## S1 Se1 Ta1 (R3m), R3m configuration, 25% heteroatomic pairs
MACE-MPA-0 (machine-learned potential) results
remark: doubtful: it includes the strain energy of another functional's geometry
heat of formation: -0.94 eV per atom

## F6 Li1 Ni1 Rb2 (Fm-3m), FM spin arrangement
AM05 results
remark: doubtful: it includes the strain energy of another functional's geometry
heat of formation: -2.46 eV per atom

## LiAg2BiSe4 (I-4)
DFT (LDA) results
remark: doubtful: it includes the strain energy of another functional's geometry
heat of formation: -0.20 eV per atom

## Sb5Ga2P6As (R3m)
SevenNet-l3i5 (machine-learned potential) results
heat of formation: 0.01 eV per atom

## Hf4 Ta3 (I4/mmm)
DFT-HSE06 results
heat of formation: 0.25 eV per atom

## C1 Cd1 Sc2 Sn1 (P4/mmm)
BEEF-vdW results
heat of formation: -0.33 eV per atom

## La1 Si2 Sr1 Zn2 (P-3m1)
DFT-HSE06 results
remark: doubtful: it includes the strain energy of another functional's geometry
heat of formation: -0.58 eV per atom

## ordered W0.5Mo0.5O3, sheet
DFT-r2SCAN results
heat of formation: -2.14 eV per atom

## Ge3 La4 Se3 Y2 (Cm)
PET-OMAD-S (machine-learned potential) results
heat of formation: -1.38 eV per atom

## Pd1 Rh1 Ta1 Zn1 (I-4m2)
RPA@r2SCAN results
heat of formation: -0.51 eV per atom

## ordered Ga0.5Al0.5N (P3m1), P3m1 configuration, 25% heteroatomic pairs
PET-OMAD-S (machine-learned potential) results
heat of formation: -1.05 eV per atom

## In1 La4 Zn2 (R-3m)
DFT-PBEsol results
heat of formation: -0.23 eV per atom

## Fe5 Sn1 (Cmmm)
PET-OMat-S (machine-learned potential) results
heat of formation: 0.08 eV per atom

## F5 In1 Mg1 (Immm)
DFT (LDA) results
remark: doubtful: it includes the strain energy of another functional's geometry
heat of formation: -3.05 eV per atom

## B2 Ba1 Ga2 O7 (R32)
SevenNet-l3i5 (machine-learned potential) results
heat of formation: -2.33 eV per atom

## Pb3 S1 Se3 Zn1 (Cm)
SG4 results
heat of formation: -0.46 eV per atom

## Mn3 O4 Sr1 (Cmmm)
r2SCAN+rVV10 results
heat of formation: -2.08 eV per atom

## Er1 Ga3 Pt4 Sr2 (P-4m2)
SevenNet-l3i5 (machine-learned potential) results
heat of formation: -0.93 eV per atom

## F4 H2 K3 Lu1 (C2/m)
PET-MAD-S 1.6 (machine-learned potential) results
heat of formation: -2.54 eV per atom

## Al2 As3 Ga4 P3 (Pm)
PET-OMat-S (machine-learned potential) results
heat of formation: -0.43 eV per atom

## Au1 Co1 Cu1 Sn1 (Ama2)
DFT-r2SCAN results
heat of formation: 0.10 eV per atom

## Ti5Cu4Pt (P4/mmm)
DFT-r2SCAN results
heat of formation: -0.25 eV per atom

## Ba2 Ni1 Pt1 Zn6 (Fm-3m)
DFT-r2SCAN results
heat of formation: -0.37 eV per atom

## Au1 Br5 C3 Cl1 N1 (P2_1/m)
optB88-vdW results
remark: doubtful: it includes the strain energy of another functional's geometry
heat of formation: 0.06 eV per atom

## Ag6 Al2 Ir1 Ni3 (P3m1)
DFT-r2SCAN results
heat of formation: 0.15 eV per atom

## AgGaTe2 (P3m1)
DFT-PBEsol results
heat of formation: -0.08 eV per atom
measured: AgGaTe2 (I-42d): formation enthalpy -140.2 kJ/mol, or -0.3633 eV/atom

## ScGaO3 (R-3)
SCAN results
remark: doubtful: it includes the strain energy of another functional's geometry
heat of formation: -2.89 eV per atom

## C3 Mo1 Nb1 V2 (R3m)
RPA@r2SCAN results
heat of formation: -0.38 eV per atom

## Ca1 Sn2 Zn2 (I4/mmm)
PET-OMat-S (machine-learned potential) results
heat of formation: -0.25 eV per atom

## As3 Ga4 In1 N2 (R3m)
DFT-r2SCAN results
heat of formation: -0.10 eV per atom

## BaPtN (P42/mmc)
LAK results
heat of formation: -0.84 eV per atom

## NiAu2CuSn2 (Immm)
DFT-r2SCAN results
heat of formation: -0.08 eV per atom